| compound | symmetry | case | theory | result |
|---|---|---|---|---|
| B3 Mo2 | Cmcm, no. 63 | - | hybrid DFT (HSE06) | mean density of states in a window of roughly ±0.4 eV centred on E$_F$ 0.325 states/eV per atom |
| Pb1 Pt6 Sn1 | Fm$\bar{3}$m, no. 225 | 1 + 1 superlattice | DFT (r2SCAN) | atomic volume 16.8 Å³/atom |